Computed values

* Sr₆Pt₂Au [P-31m, no. 162]: r²SCAN cell volume per atom 38.9 Å³/atom
* BaN₃Br [P2₁/m, no. 11]: HSE06 cell volume per atom 21.0 Å³/atom
* MgNi [P6₃/mmc, no. 194]: PBEsol cell volume per atom 14.2 Å³/atom
* Cd₂Ge₂P₃As [C2, no. 5]: PET-MAD-S 1.6 (machine-learned potential) cell volume per atom 23.1 Å³/atom
* PtPdSe₃S [Cm, no. 8]: rev-vdW-DF2 cell volume per atom 21.8 Å³/atom
* NbMoAl₆ [C2/m, no. 12]: r²SCAN cell volume per atom 15.4 Å³/atom
* Mg₄Pd₂Ag₃ [P-3m1, no. 164]: r²SCAN cell volume per atom 16.9 Å³/atom
* Mn₂Fe₃Ni₂ [C2/m, no. 12]: PBEsol (remark: not the ground state; doubtful) cell volume per atom 10.2 Å³/atom
* MgCd₂Hg₂S₅ [I-4m2, no. 119]: r²SCAN+D4 cell volume per atom 24.8 Å³/atom
* V2RuSi2 [P4/mbm]: SG4 cell volume per atom 12.8 Å³/atom
* Al₄GaP₃As₂ [Cm, no. 8]: SevenNet-l3i5 (machine-learned potential) cell volume per atom 21.8 Å³/atom
* Ti₂TaMoAl₈ [Pm, no. 6]: GAM cell volume per atom 15.3 Å³/atom
* CoNiB₂ [C2/m, no. 12]: r²SCAN cell volume per atom 7.8 Å³/atom
* CsYLuBr7 [Amm2]: AM05 cell volume per atom 35.3 Å³/atom
* Mn₂Rh₂CoIrSi₂ [P-4m2, no. 115]: r²SCAN cell volume per atom 12.7 Å³/atom
* KUF₆ [R-3, no. 148]: r²SCAN cell volume per atom 16.0 Å³/atom